Simulation summary

[r2SCAN] Ni1 P1 V1 (space group Pnma): energy of the cheapest swap of two unlike atoms = 1.28 eV
[r2SCAN+rVV10] KHgAs (space group P63/mmc), elements: metals: energy of the cheapest swap of two unlike atoms = 1.40 eV
[r2SCAN] Fe1 In1 Ni1 (space group F-43m), elements: metals: energy of the cheapest swap of two unlike atoms = 0.36 eV
[r2SCAN+rVV10] Re1 S1 Te1 (space group F-43m), elements: metals (remark: another defect is cheaper): energy of the cheapest swap of two unlike atoms = 7.57 eV
[r2SCAN] Co3 Fe1 (space group Fm-3m): energy of the cheapest swap of two unlike atoms = -0.24 eV
[r2SCAN] Ba1 Pd1 Se4 Sn1 (space group I4/mcm), elements: metals: energy of the cheapest swap of two unlike atoms = 1.35 eV
[r2SCAN+rVV10] N2 Te1 Zr2 (space group C2/c), elements: metals (remark: another defect is cheaper): energy of the cheapest swap of two unlike atoms = 11.25 eV
[r2SCAN] O6 Rb1 Ta1 Te1 (space group Imma), elements: metals: energy of the cheapest swap of two unlike atoms = 0.15 eV